Simulation summary

At the harmonic transition-state theory on optB88-vdW//rev-vdW-DF2 level, the reaction between adsorbed Ir(CH3CH(CH2)CH3)(CO)3 and adsorbed atomic hydrogen giving adsorbed Ir(CO)3 and CH3CH(CH3)CH3 on the (110) surface of IrAl terminated by aluminum and iridium (remark: the same calculation in rev-vdW-DF2 missed its lab check on barriers) shows a log10 of the forward rate constant in s⁻¹ (200 °C, per site at unit coverages) of 1.1, a log10 of the forward rate constant in s⁻¹ (300 °C, per site at unit coverages) of 3.1, a log10 of the forward rate constant in s⁻¹ (400 °C, per site at unit coverages) of 4.6 and a log10 of the backward rate constant in s⁻¹ (300 °C, per site at unit coverages) of 0.6.

At the r²SCAN+rVV10//rev-vdW-DF2 level, the dissociation of adsorbed SiF3CH3 into adsorbed CH3 and SiF3 on the Si-terminated TaSi2(10-12) surface (remark: the same calculation in rev-vdW-DF2 missed its lab check) shows an activation barrier from the adsorbed reactant of 1.63 eV and an energy of the transition state relative to the gas-phase reactant of 1.29 eV.

According to transition-state theory on optB88-vdW//r²SCAN+rVV10, bis(ethylcyclopentadienyl)ruthenium adsorbed on a full inhibitor layer of methanesulfonic acid (bound by MeSO3H + NH2* → CH3SO3* + NH3; 3.4 per nm²) on a-Si3N4 with an areal density of 4.3 per nm² for NH2 and 4.3 per nm² for NH (1.16 nm² supercell) (remark: not checked against measurements; one patch of a glass that a learned potential made; the slab has a lower form; with estimated vibrations) has a Arrhenius activation energy of molecular desorption (250 °C) of 0.87 eV, a log10 of the rate constant of molecular desorption in s⁻¹ (150 °C) of 7.8, a log10 of the rate constant of molecular desorption in s⁻¹ (250 °C) of 9.8 and a log10 of the rate constant of molecular desorption in s⁻¹ (350 °C) of 11.2.

At the PBEsol on HSE06 geometries level, Cu on Ga's site in β-Ga2O3 (C2/m) (charge -1, spin 1/2, on the Ga site with 6 O at a mean 2.00 Å, about C1 symmetry, nucleus: O with 3 Ga at 1.84 to 2.02 Å and 1 Cu at 2.21 Å, 2.21 Å from the atom with the most spin) (remark: the sign means little, as η is near 1) shows a quadrupole coupling eQVzz/h of ¹⁷O of 3.05 MHz.